Relaxed structures from a DFT study of these cases:
- HfCl4 adsorbed on a full inhibitor layer of trimethoxy(propyl)silane (bound by Si(nPr)(OMe)3 → SiC6H15O3* + ½ H2; 1.4 per nm²) on bare Co(0001)
- the reaction HfCl4 → HfCl3* + Cl* at a full inhibitor layer of trimethoxy(propyl)silane (bound by Si(nPr)(OMe)3 → SiC6H15O3* + ½ H2; 1.4 per nm²) on bare Co(0001)
- HfCl4 adsorbed on a full inhibitor layer of trimethoxy(propyl)silane (bound by Si(nPr)(OMe)3 → SiC6H15O3* + ½ H2; 1.4 per nm²), less one molecule per cell, on bare Co(0001)
- the reaction [C3H9O3Si]* + HfCl4 → Cl* + [C3H9O3Si]HfCl3* at a full inhibitor layer of trimethoxy(propyl)silane (bound by Si(nPr)(OMe)3 → SiC6H15O3* + ½ H2; 1.4 per nm²), less one molecule per cell, on bare Co(0001)
- the reaction HfCl4 → HfCl3* + Cl* at a full inhibitor layer of trimethoxy(propyl)silane (bound by Si(nPr)(OMe)3 → SiC6H15O3* + ½ H2; 1.4 per nm²), less one molecule per cell, on bare Co(0001)

They can include metastable forms and reference structures, such as a clean host or a free molecule. Learned potentials proposed many of the starting structures, and made any amorphous part.

A slab (C6Co112H15O3Si, net moment 199.4 μB), relaxed in r2SCAN+rVV10 with the first 56 atoms held:
137
Lattice="13.0347 0 0 -6.5174 11.2884 0 0 0 25" pbc="T T F"
Co 3.724 0.537 6
Co 10.242 0.537 6
Co -0.466 1.344 6
Co 6.052 1.344 6
Co 1.862 2.15 6
Co 8.38 2.15 6
Co 4.19 2.957 6
Co 10.707 2.957 6
Co 0 3.763 6
Co 6.517 3.763 6
Co 2.328 4.569 6
Co 8.845 4.569 6
Co -1.862 5.375 6
Co 4.655 5.375 6
Co 0.465 6.182 6
Co 6.983 6.182 6
Co -3.724 6.988 6
Co 2.793 6.988 6
Co -1.397 7.794 6
Co 5.121 7.794 6
Co 0.931 8.601 6
Co 7.448 8.601 6
Co -3.259 9.407 6
Co 3.259 9.407 6
Co -0.931 10.213 6
Co 5.586 10.213 6
Co -5.121 11.02 6
Co 1.397 11.02 6
Co 5.121 0.269 8.001
Co 11.638 0.269 8.001
Co 0.931 1.075 8.001
Co 7.448 1.075 8.001
Co 3.259 1.881 8.001
Co 9.776 1.881 8.001
Co -0.931 2.688 8.001
Co 5.586 2.688 8.001
Co 1.397 3.494 8.001
Co 7.914 3.494 8.001
Co 3.724 4.3 8.001
Co 10.242 4.3 8.001
Co -0.465 5.107 8.001
Co 6.052 5.107 8.001
Co 1.862 5.913 8.001
Co 8.38 5.913 8.001
Co -2.328 6.719 8.001
Co 4.19 6.719 8.001
Co 0 7.526 8.001
Co 6.517 7.526 8.001
Co -4.19 8.332 8.001
Co 2.328 8.332 8.001
Co -1.862 9.138 8.001
Co 4.655 9.138 8.001
Co 0.466 9.945 8.001
Co 6.983 9.945 8.001
Co -3.724 10.751 8.001
Co 2.793 10.751 8.001
Co 0.476 6.176 10.047
Co 3.729 0.542 10.061
Co 10.253 0.543 10.06
Co 6.058 1.346 10.058
Co -0.457 1.351 10.06
Co 1.87 2.159 10.067
Co 8.386 2.156 10.06
Co 4.194 2.965 10.056
Co 10.714 2.964 10.056
Co 0.01 3.772 10.057
Co 6.523 3.766 10.054
Co 2.329 4.571 10.075
Co 8.851 4.576 10.059
Co -1.855 5.382 10.062
Co 4.647 5.392 10.089
Co 6.99 6.191 10.052
Co -3.717 6.997 10.058
Co 2.813 7.002 10.121
Co -1.391 7.801 10.05
Co 5.116 7.795 10.08
Co 0.957 8.6 10.075
Co 7.455 8.613 10.058
Co -3.253 9.416 10.063
Co 3.257 9.402 10.078
Co -0.926 10.215 10.051
Co 5.597 10.224 10.054
Co -5.115 11.026 10.063
Co 1.406 11.028 10.055
Co 5.128 0.273 11.982
Co 11.645 0.268 11.995
Co 0.93 1.082 11.986
Co 7.458 1.078 11.983
Co 3.254 1.855 11.976
Co 9.782 1.89 11.984
Co -0.928 2.688 11.976
Co 5.594 2.686 11.977
Co 7.927 3.493 11.986
Co 3.744 4.28 12.014
Co 10.24 4.297 11.982
Co -0.483 5.106 11.975
Co 6.088 5.094 11.96
Co 1.853 5.908 12.042
Co 8.391 5.918 11.98
Co -2.331 6.731 11.981
Co -0.009 7.519 11.951
Co 6.552 7.545 11.972
Co -4.179 8.34 11.987
Co -1.861 9.141 11.985
Co 4.671 9.169 12.006
Co 6.98 9.95 11.993
Co 0.451 9.968 11.961
Co -3.726 10.751 11.991
Co 2.812 10.776 11.982
Co 1.382 3.472 12.065
Co 4.236 6.716 12.09
Co 2.296 8.343 12.097
C 2.292 4.566 13.415
H 3.411 4.314 13.668
Si 4.056 8.495 14.051
O 4.389 6.856 14.34
O 2.372 8.396 14.285
H -0.357 4.59 14.46
H 0.238 6.258 14.578
H 5.787 5.388 14.663
H 6.452 7.036 14.683
H 0.582 9.325 14.656
C 1.778 4.756 14.832
H 1.996 10.396 14.787
C 0.349 5.248 14.984
C 5.592 6.418 14.971
C 1.621 9.387 14.99
H 2.458 5.46 15.329
O 4.678 9.358 15.298
H 1.895 3.797 15.355
H 0.057 5.271 16.036
H 5.47 6.455 16.057
H 1.67 9.187 16.063
C 4.454 9.045 16.667
H 3.816 8.163 16.794
H 5.414 8.855 17.152
H 3.976 9.896 17.156

A slab (C6Cl4Co112H15HfO3Si, net moment 199.4 μB), relaxed in r2SCAN+rVV10 with the first 56 atoms held:
142
Lattice="13.0347 0 0 -6.5174 11.2884 0 0 0 25" pbc="T T F"
Co 3.724 0.537 6
Co 10.242 0.537 6
Co -0.466 1.344 6
Co 6.052 1.344 6
Co 1.862 2.15 6
Co 8.38 2.15 6
Co 4.19 2.957 6
Co 10.707 2.957 6
Co 0 3.763 6
Co 6.517 3.763 6
Co 2.328 4.569 6
Co 8.845 4.569 6
Co -1.862 5.375 6
Co 4.655 5.375 6
Co 0.465 6.182 6
Co 6.983 6.182 6
Co -3.724 6.988 6
Co 2.793 6.988 6
Co -1.397 7.794 6
Co 5.121 7.794 6
Co 0.931 8.601 6
Co 7.448 8.601 6
Co -3.259 9.407 6
Co 3.259 9.407 6
Co -0.931 10.213 6
Co 5.586 10.213 6
Co -5.121 11.02 6
Co 1.397 11.02 6
Co 5.121 0.269 8.001
Co 11.638 0.269 8.001
Co 0.931 1.075 8.001
Co 7.448 1.075 8.001
Co 3.259 1.881 8.001
Co 9.776 1.881 8.001
Co -0.931 2.688 8.001
Co 5.586 2.688 8.001
Co 1.397 3.494 8.001
Co 7.914 3.494 8.001
Co 3.724 4.3 8.001
Co 10.242 4.3 8.001
Co -0.465 5.107 8.001
Co 6.052 5.107 8.001
Co 1.862 5.913 8.001
Co 8.38 5.913 8.001
Co -2.328 6.719 8.001
Co 4.19 6.719 8.001
Co 0 7.526 8.001
Co 6.517 7.526 8.001
Co -4.19 8.332 8.001
Co 2.328 8.332 8.001
Co -1.862 9.138 8.001
Co 4.655 9.138 8.001
Co 0.466 9.945 8.001
Co 6.983 9.945 8.001
Co -3.724 10.751 8.001
Co 2.793 10.751 8.001
Co 3.728 0.539 10.047
Co 10.268 0.527 10.04
Co 8.35 2.17 10.027
Co 4.193 2.966 10.039
Co 10.711 2.98 10.03
Co -1.387 7.795 10.049
Co 7.452 8.609 10.042
Co -0.935 10.212 10.046
Co -5.108 11.022 10.045
Co 1.399 11.036 10.047
Co -0.474 1.332 10.059
Co 6.053 1.34 10.058
Co 1.861 2.168 10.064
Co 0.02 3.768 10.062
Co 6.521 3.774 10.083
Co 2.319 4.584 10.098
Co 8.86 4.572 10.125
Co -1.86 5.381 10.059
Co 4.665 5.397 10.079
Co 0.491 6.188 10.072
Co 6.997 6.184 10.083
Co -3.727 6.987 10.059
Co 2.79 6.988 10.149
Co 5.108 7.788 10.062
Co 0.94 8.605 10.063
Co -3.252 9.408 10.054
Co 3.245 9.397 10.063
Co 5.591 10.225 10.069
Co 0.93 1.045 11.945
Co 9.747 1.898 11.889
Co -0.933 2.679 11.933
Co -0.465 5.13 11.949
Co 6.531 7.571 11.946
Co 4.662 9.17 11.943
Co 0.438 9.977 11.944
Co 5.12 0.261 11.979
Co 7.456 1.092 12.01
Co 3.27 1.838 11.953
Co 5.569 2.654 11.955
Co 3.739 4.261 11.978
Co 6.067 5.088 12.017
Co -2.326 6.74 11.967
Co 0.001 7.525 11.975
Co -4.173 8.338 11.973
Co -1.864 9.139 11.982
Co 6.997 9.945 11.973
Co -3.722 10.745 11.979
Co 2.786 10.804 11.953
Co 11.625 0.284 12.091
Co 1.382 3.442 12.104
Co 7.926 3.489 12.078
Co 10.305 4.291 12.05
Co 8.395 5.934 12.063
Co 4.236 6.739 12.075
Co 2.3 8.415 12.054
Co 1.824 5.923 12.237
C 2.367 4.541 13.468
H 0.816 2.992 13.745
H 3.436 4.456 13.832
Cl 7.403 4.903 13.922
O 4.115 6.662 14.244
Si 2.444 6.833 14.172
O 2.342 8.528 14.153
Hf 9.934 1.981 14.253
C 1.508 3.694 14.369
H 1.505 10.33 14.646
H 3.009 2.198 14.8
H 0.391 8.957 14.774
Cl 11.49 0.306 14.899
Cl -2.203 4.091 14.868
H 0.75 4.293 14.872
H 5.975 7.159 14.939
H 4.818 8.518 14.894
C 1.422 9.286 14.944
C 4.94 7.455 15.112
C 2.271 2.804 15.335
H -0.159 6.399 15.256
Cl 7.932 1.599 15.419
O 1.895 6.441 15.668
H 1.597 2.128 15.864
H 1.682 9.184 15.999
H 2.797 3.422 16.066
C 0.542 6.405 16.099
H 4.666 7.254 16.149
H 0.385 5.502 16.693
H 0.326 7.274 16.725

A slab (C6Cl4Co112H15HfO3Si, net moment 199.2 μB), relaxed in r2SCAN+rVV10 with the first 56 atoms held:
142
Lattice="13.0347 0 0 -6.5174 11.2884 0 0 0 25" pbc="T T F"
Co 3.724 0.537 6
Co 10.242 0.537 6
Co -0.466 1.344 6
Co 6.052 1.344 6
Co 1.862 2.15 6
Co 8.38 2.15 6
Co 4.19 2.957 6
Co 10.707 2.957 6
Co 0 3.763 6
Co 6.517 3.763 6
Co 2.328 4.569 6
Co 8.845 4.569 6
Co -1.862 5.375 6
Co 4.655 5.375 6
Co 0.465 6.182 6
Co 6.983 6.182 6
Co -3.724 6.988 6
Co 2.793 6.988 6
Co -1.397 7.794 6
Co 5.121 7.794 6
Co 0.931 8.601 6
Co 7.448 8.601 6
Co -3.259 9.407 6
Co 3.259 9.407 6
Co -0.931 10.213 6
Co 5.586 10.213 6
Co -5.121 11.02 6
Co 1.397 11.02 6
Co 5.121 0.269 8.001
Co 11.638 0.269 8.001
Co 0.931 1.075 8.001
Co 7.448 1.075 8.001
Co 3.259 1.881 8.001
Co 9.776 1.881 8.001
Co -0.931 2.688 8.001
Co 5.586 2.688 8.001
Co 1.397 3.494 8.001
Co 7.914 3.494 8.001
Co 3.724 4.3 8.001
Co 10.242 4.3 8.001
Co -0.465 5.107 8.001
Co 6.052 5.107 8.001
Co 1.862 5.913 8.001
Co 8.38 5.913 8.001
Co -2.328 6.719 8.001
Co 4.19 6.719 8.001
Co 0 7.526 8.001
Co 6.517 7.526 8.001
Co -4.19 8.332 8.001
Co 2.328 8.332 8.001
Co -1.862 9.138 8.001
Co 4.655 9.138 8.001
Co 0.466 9.945 8.001
Co 6.983 9.945 8.001
Co -3.724 10.751 8.001
Co 2.793 10.751 8.001
Co 3.728 0.544 10.047
Co 10.233 0.552 10.046
Co 0.468 6.172 10.04
Co 6.991 6.189 10.039
Co -1.387 7.799 10.044
Co -0.923 10.213 10.042
Co 5.604 10.204 10.048
Co -0.435 1.345 10.057
Co 6.069 1.347 10.06
Co 1.864 2.157 10.097
Co 8.384 2.158 10.112
Co 10.705 2.947 10.073
Co 4.191 2.968 10.054
Co 0.01 3.773 10.059
Co 6.532 3.766 10.062
Co 2.33 4.573 10.068
Co 8.849 4.563 10.061
Co -1.858 5.375 10.053
Co 4.649 5.384 10.064
Co -3.714 6.996 10.051
Co 2.799 7.005 10.085
Co 5.121 7.802 10.067
Co 0.961 8.599 10.069
Co 7.461 8.607 10.068
Co -3.253 9.413 10.06
Co 3.267 9.403 10.084
Co -5.133 11.037 10.097
Co 1.405 11.036 10.066
Co 6.063 5.108 11.947
Co -0.011 7.517 11.946
Co 5.132 0.267 11.959
Co 11.631 0.257 11.952
Co 7.429 1.044 12.049
Co 3.275 1.863 11.971
Co -0.93 2.683 11.967
Co 5.576 2.694 11.957
Co 3.747 4.303 12.023
Co 10.261 4.317 11.969
Co -0.477 5.112 11.975
Co 1.852 5.933 12.019
Co 8.393 5.916 11.957
Co -2.327 6.732 11.971
Co 4.193 6.736 12.001
Co 6.522 7.51 11.953
Co -4.162 8.328 11.999
Co -1.844 9.135 11.972
Co 7.013 9.902 12.036
Co 0.458 9.958 11.951
Co -3.701 10.748 11.969
Co 2.835 10.748 11.968
Co 0.935 1.099 12.095
Co 9.832 1.869 12.086
Co 1.393 3.511 12.07
Co 7.909 3.541 12.052
Co 2.287 8.342 12.105
Co 4.674 9.144 12.064
C 2.318 4.657 13.413
H 3.452 4.473 13.671
Cl 8.299 2.174 13.888
Si 4.017 8.386 14.06
H 6.366 6.54 14.349
O 2.355 8.415 14.329
Hf 5.813 11.159 14.281
H -0.061 5.883 14.44
Cl 7.595 9.375 14.406
Cl 1.265 1.363 14.468
H -0.27 4.124 14.59
H 0.597 9.391 14.708
C 1.781 4.806 14.825
O 4.376 6.968 14.833
H 2.042 10.419 14.862
C 0.281 4.989 14.975
C 1.635 9.419 15.047
C 5.649 6.448 15.178
O 4.617 9.58 15.182
H 2.309 5.659 15.271
H 2.097 3.923 15.398
H 5.529 5.388 15.408
Cl 11.161 1.329 15.75
H 0.01 5.108 16.027
H 6.059 6.968 16.049
H 1.671 9.198 16.117
C 4.551 9.385 16.617
H 4.079 8.425 16.821
H 5.564 9.389 17.021
H 3.976 10.205 17.044
